compound & space group & theory & remark & result \\
\hline
IrSr₃O₆ & Fddd & hybrid DFT (HSE06) & - & calculated least direct gap 1.93 eV \\
HfBa₂Se₄ & P4₂/ncm & hybrid DFT (HSE06) & - & calculated least direct gap 1.38 eV; calculated band gap with spin-orbit coupling 1.29 eV \\
Tm₇P₃S₆ & P3̄1m & hybrid DFT (HSE06) & 4f levels left out & calculated least direct gap 2.12 eV \\
Ga₂Sc₂MgO₇ & Pm & DFT (r2SCAN) & - & calculated least direct gap 3.84 eV \\